Simulation summary

Formula	Symmetry	Functional	Enthalpy of formation [eV atom⁻¹]
TaNbAsSb	Imm2	DFT (PBE)	-0.32